First-principles data

GGA-PBEsol run on tetragonal TaNi2Si2 (space group I4/mmm, #139) finished: second-order elastic constant C33 = 337.5 GPa, second-order elastic constant C44 = 90.72 GPa, Poisson's ratio (Voigt–Reuss–Hill average) = 0.330, speed of sound (longitudinal, polycrystalline) = 5.937 km/s, v_t (polycrystal) = 2.992 km/s, Θ_D (elastic) = 429.4 K
PET-OMAD-S (machine-learned potential) run on monoclinic Ta2TiN3 (space group Cm, #8) finished: bulk modulus B_0 = 294 GPa
vdW-DF3-opt2 run on CO (space group P213) finished: average volume per atom = 20.1 Å³ per atom
HSE run on tetragonal SrTaNO2 (space group P4mm, #99) finished: calculated minimum direct energy gap = 2.719 eV [expt.: SrTaNO2 (I4/mcm): optical gap = 2.1 eV (powder, diffuse reflectance onset)]